First-principles data

1. (Bi, Li) co-doped SrHfO3 perovskite (1 Bi and 1 Li on Sr sites per 8 f.u.), unstressed, most stable arrangement identified, Pm space group, pseudo-cubic notation with a ≤ b ≤ c: DFT (LDA) (remark: the same calculation in r2SCAN+rVV10 missed its lab check; the cell is polar, so this may be a frozen ferroelectric's response) soft phonon frequency for polarization along a 48 1/cm, soft-mode frequency along the b axis 189 1/cm, soft TO mode frequency for E ∥ c 26 1/cm, fraction of the a-axis ionic permittivity due to the soft mode 0.22, relative contribution of the soft mode to the lattice dielectric constant along b 0.15, Δε_soft/ε_ion along c 0.74
2. beta-Ga2O3 (space group C2/m), Be on Ga's site next to C on O's site, charge 0, spin 1/2, on the Ga site with 4 O at a mean 1.84 Å and the O site with 3 Ga at a mean 1.87 Å, about C1 symmetry: DD-PBE0 on HSE06 geometries (remark: this charge is never the stable one) sum of Be atomic spin populations 0.07 electrons, sum of C atomic spin populations 0.72 electrons, sum of Ga atomic spin populations 0.04 electrons, sum of O atomic spin populations 0.16 electrons
3. the product complex of the gas-phase ligand exchange In(CH3)3 + Al(N(CH3)2)3 → In(N(CH3)2)(CH3)2 + Al(N(CH3)2)2(CH3), singlet: PBE0-D3(BJ)//ωB97X-D3(BJ) (remark: not checked against measurements) relative enthalpy at 298 K (vs. separated reactants) -176.7 kJ/mol
4. Pb diffusion along the Σ5 (310)[001] symmetric tilt grain boundary in fcc Rh: RPBE (remark: the same calculation in r2SCAN missed its lab check) Pb_Rh–V_Rh pair migration barrier along [001] 1.48 eV, Pb_Rh–V_Rh pair migration barrier along [1-30] 1.66 eV, Em of the Pb interstitial/interstitialcy along [001] 1.34 eV
5. amorphous multicomponent oxide with In, Ga and Zn cations in a mole ratio of 2:1:3, O atom (neighbours Zn at 1.94 Å (which has 4 O), In at 2.14 Å (5 O), In at 2.18 Å (6 O), In at 2.32 Å (4 O); 3.45 Å from the defect) at an O vacancy holding one H (charge -1; as H on metal; the missing O was bonded to 2 In and 2 Zn; nearest metals Zn at 1.5 Å, In at 1.7 Å, Zn at 2.1 Å, In at 2.5 Å and In at 3.5 Å): DFT-r2SCAN (remark: not checked against measurements; a learned potential made the glass; it may ionize in a larger cell; metals trap two of the electrons, and in HSE06 such forms are almost never as stable as charge +1; without the cell's charged background, about 0.2 eV higher per unit of positive charge; with the core hole its sign may differ) initial-state O 1s core-level shift (CLS) from the mean O binding energy in the defect-free film 0.21 eV, initial-state oxygen 1s core-electron binding energy minus that of the same atom without the defect -0.56 eV
6. (111)-oriented silicon passivated with one hydrogen atom on each topmost atom, ordered monolayer of the alkene C13H27N (Si-H* + R-CH=CH2 → Si-CH2CH2R*, R = 11-aminoundecyl), areal density 3.91 nm⁻², 2-molecule supercell: rev-vdW-DF2 (remark: this kind of calculation missed its lab check) monolayer height, measured from the uncoated surface's highest atom to the molecules' highest atom with H omitted 12.3 Å
7. a Si vacancy near the interface of Al2O3 on Si(001), 8.6 Å into the Si from interface 1, the upper (001) face of Si against Al2O3, at a site bonded to 4 Si: HISS (remark: one site in one model; shallow levels aren't counted; a nearby site is lower; a lower state of another sort isn't counted; the defect moves or rebonds away from this site) ground-state charge state in the p-type limit (EF at the Si VBM) 1 e, stable charge state at the Si CBM -1 e
8. amorphous InGaZnO4 with 6.9 OH per nm², Ta atom (in C12H29N3Ta; bonded to 3 N, and to 2 O of the surface) of the adsorbed product of the step O-H* + Ta(NtBu)(NEt2)3 → O-Ta(NtBu)(NEt2)2* + HNEt2, coverage 0.86 per nm²: PBEsol ΔSCF on r2SCAN+rVV10 geometries (remark: not checked against measurements; one small patch, and a learned potential made the glass; the surface is metastable, as it has a lower form; the product may have lower forms; less sure for a transition metal in a compound) core-level Ta 4f7/2 binding-energy shift (relative to Ta bonded to 4 N in gaseous Ta(NtBu)(NEt2)3) 0.05 eV